Simulation summary

Crystal & Space group & System & Method & Remark & Result \\
\hline
silicon (100)-(2×1) surface, dimer dangling bonds each saturated by one H & - & reaction Si-H* + Fe(iPr-amd)2 → Si-Fe(iPr-amd)* + HiPr-amd (ligand exchange on a hydrogen-ended surface; iPr-amd = N,N'-diisopropylacetamidinato), 1.18 nm² simulation cell & r2SCAN+rVV10 & crowded by its periodic images & zero-point vibrational energy (ZPVE) correction to the barrier height, measured from the adsorbed state -0.06 eV; zero-point vibrational energy (ZPVE) correction to the TS energy, relative to the separated reactants -0.07 eV \\
amorphous ternary oxide containing gallium and zinc in a mole ratio of 1 to 1 & - & Zn atom (bonded to 4 O; 2.37 Å from the defect) at interstitial H (charge +1; as a hydroxyl; nearest metals Zn at 2.3 Å, Ga at 2.3 Å, Zn at 2.4 Å, Ga at 2.6 Å and Ga at 2.6 Å) & HSE06 on r2SCAN geometries & such values missed their lab check; a learned potential made the glass & ⁶⁷Zn quadrupolar coupling constant C_Q 27.5 MHz \\
reaction W((CH3)3CN)2(N(CH3)2)2(g) + 3 SiH2I2(g) → WSi2(s) + 2 CH3C(CH2)CH3(g) + 2 CH3NCH2(g) + SiI2(g) + 2 NH3(g) + 4 HI(g) & - & - & optB88-vdW//rev-vdW-DF2 & this method missed its lab check, putting depositions too far uphill & reaction energy without zero-point or thermal corrections 5.99 eV; Gibbs free energy of reaction at 200 °C and 1 bar partial pressure of each gas 0.75 eV; Gibbs free energy of reaction at 300 °C and 1 bar partial pressure of each gas -0.26 eV; Gibbs free energy of reaction at 400 °C and 1 bar partial pressure of each gas -1.27 eV \\
wurtzite GaN & P63mc & Al on Ga's site next to Mg on Ga's site, charge 0, spin 1/2, about C1 symmetry, nucleus: N with 3 Ga at 1.90 to 1.91 Å and 1 Mg at 2.05 Å, with the most spin & HSE06 & may not be the lowest state of this charge; not fully relaxed; the cell is far too small for this state & principal component of A(¹⁴N) with the smallest absolute value -1.22 MHz; nitrogen-14 hyperfine interaction tensor eigenvalue with the middle absolute value -1.22 MHz; largest-magnitude principal component of the nitrogen-14 hyperfine interaction 7.95 MHz; core-polarization correction to the ¹⁴N Fermi-contact hyperfine coupling -3.12 MHz \\
amorphous Ti36Al54O10 & - & melt-quenched & PBEsol & a learned potential made the glass & typical spacing between each oxygen atom and the closest other oxygen atom 2.62 Å; typical interatomic distance from oxygen to the closest titanium 1.98 Å; typical interatomic distance from oxygen to the closest aluminum 2.87 Å; typical spacing between each titanium atom and the closest other titanium atom 2.83 Å; typical interatomic distance from titanium to the closest aluminum 2.67 Å; typical spacing between each aluminum atom and the closest other aluminum atom 2.61 Å \\
elemental ruthenium (Ru) & P63/mmc, #194 & pair of chlorine atoms substituting for ruthenium in off-center positions, 96 sites, pair separation 2.75 Å, site-to-site distance 2.65 Å, zero shared host neighbours, each Cl 4-fold coordinated by Ru & PBEsol on rescaled r2SCAN geometries & the same calculation in r2SCAN missed its lab check on indium's pairs in Cu and Ag; may include binding to the vacancy beside Cl & binding energy (positive for attraction) 0.995 eV \\
baddeleyite (zirconium dioxide) & - & vanadium substituting for Zr, charge 0, spin 1/2, about C1 symmetry, nucleus: O with 1 V at 1.76 Å and 2 Zr at 2.27 to 2.28 Å, 1.76 Å from the atom with the most spin & DD-PBE0 on HSE06 geometries & - & isotropic ¹⁷O hyperfine constant A$_{iso}$ 7.57 MHz; A$_{dip}$(¹⁷O) (A∥ = A$_{iso}$ + 2A_dip) 3.42 MHz; ¹⁷O C$_{Q}$ -1.73 MHz; Voronoi atomic spin population ρ -0.043 electrons \\
Ti(C$_{12}$H$_{23}$P)$_{2}$Cl$_{4}$ in the solid state (where C$_{12}$H$_{23}$P has the SMILES string C$_{1}$CCC(PC$_{2}$CCCCC$_{2}$)CC$_{1}$) & - & P21/c molecular crystal with 2 formula units in the primitive unit cell & rev-vdW-DF2 & this method missed its lab check on differences between like compounds & ΔE$_{ZPE}$ (gas minus crystal) -2.6 kJ/mol \\
initially bare In0.5Ga0.5As(110), after adsorbing 16.5 Cl per nm² & - & 1.46 nm² cell & r2SCAN+rVV10 & a rebuilt layer, which a real surface needn't reach; the alloy is an ordered stand-in & broken backbonds per supercell 19 \\
HZO & Pc & defect pair of Y substituting for Zr and N substituting for O, polar orthorhombic phase, Hf and Zr in alternate (001) planes, charge +1, spin 1/2, on the O site with 2 Hf and 1 Zr at a mean 2.11 Å, about C1 symmetry, nucleus: Hf with 6 O at 2.01 to 2.20 Å and 1 N at 2.16 Å, 2.16 Å from the atom with the most spin & HSE06 & the isotropic part lacks core polarization & hafnium-177 hyperfine interaction tensor eigenvalue closest to zero -11.0 MHz; intermediate-magnitude principal value of the ¹⁷⁷Hf hyperfine tensor -12.3 MHz; hafnium-177 hyperfine interaction tensor eigenvalue farthest from zero -12.4 MHz \\
a-SiO$_{2}$ (4.1 OH/nm²) & - & etch step (*O)2SiF2 + HF(g) + iPrOH(g) → (*O)SiF3 + *OH + CH3(CH(CH3)(OH))(g) (HF breaking the Si-O back bond, with iPrOH as the proton's relay; once the site has reacted with 1 HF), at the silicon atom that originally has 1.57 and 1.58 Å Si-F bonds and 1.60 and 1.61 Å Si-O bonds, losing the 1.61 Å bond, 1.45 nm² per cell & HSE06-D3(BJ)//r2SCAN+rVV10 & r2SCAN+rVV10 missed its lab check on barriers; one patch of a glass that a learned potential made; one site of one small amorphous model; the surface is metastable, as it has a lower form & forward barrier from the adsorbed state 0.69 eV; effective activation energy E$_{a}$,eff (largest rise from any state to any subsequent state, desorption included) 1.08 eV \\
beta-silicon nitride & - & defect pair of Mg substituting for Si and Mg substituting for Si, charge-state-specific ground-state geometry & HSE06 & the pair may not be bound; not checked against measurements & E(2−/3−) - E$_{VBM}$ 2.35 eV; ∂(ε(-2/-3) − E$_{VBM}$)/∂P 29 meV/GPa; pressure coefficient of the (-2/-3) transition level relative to the conduction band, as depth below the CBM -16 meV/GPa \\
H$_{2}$O* on N(CH$_{3}$)$_{2}$-precovered Mo(110), 4.5 N(CH$_{3}$)$_{2}$ nm⁻² & - & periodic surface cell of 1.12 square nanometres & rev-vdW-DF2 & - & maximum O–H bond distance in the adsorbate 0.99 Å \\
unsupported (0001) nanosheet of 6 cation layers taken from the wurtzite polymorph of ZnO (P6_3mc) & - & 2 by 2 cell, the positive face taking up 3 Cl⁻ and the negative face the same number of H⁺ for every 36 Å² & PBEsol on r2SCAN+rVV10 geometries & not checked against measurements; unsure, as the film's gap is nearly or fully closed in r2SCAN+rVV10; includes the effect of the field from its faces' net charge; the bare film is only metastable & ΔE per surface charge pair added by HCl uptake, vs. the bare slab (negative if favorable) -2.021 eV \\
perovskite BaTiO3 with 1 Cd for Ba in 8 formula units & - & stress-free, space group Cm, pseudocubic axes a ≤ b ≤ c & PBEsol on r2SCAN+rVV10 geometries & not checked against measurements; functionals give different space groups & a-axis Born effective charge averaged over the Ti atoms 6.75 e; ⟨Z*$_{bb}$⟩ of Ti 6.75 e; site-averaged BEC of Ti along c 5.46 e; a-axis Born effective charge averaged over the O atoms -3.17 e; ⟨Z*$_{bb}$⟩ of O -3.17 e; site-averaged BEC of O along c -2.77 e \\
amorphous oxide with a metal composition of In:Ga:Zn = 1:3:6 & - & Zn atom (bonded to 4 O at 1.92 to 2.16 Å), sample 5, generated by quenching, no defect introduced & LAK on r2SCAN geometries & such values missed their lab check; a learned potential made the glass & ⁶⁷Zn quadrupolar coupling constant C_Q 32.4 MHz \\